Calculated properties

| formula | symmetry | method | ΔHf [eV atom⁻¹] |
|---|---|---|---|
| Y2PTe | P6_3/mmc, #194 | DFT (PBEsol) | -1.65 |